HF attack on SiH3-Cl with Si–Cl cleavage in water (3 additional explicit water molecules, 1 M etchant, associative mechanism) was studied in DLPNO-CCSD(T)/CBS//B3LYP-D4 plus ωB97M-V/SMD solvation (remark: this method missed its lab check), where its Gibbs energy barrier at 25 °C (largest rise from the reactants or any minimum reached first) equals 35.3 kJ/mol and its log10 of the Eyring rate per bond in s⁻¹ (25 °C, 1 mol/L of etchant) equals 6.6.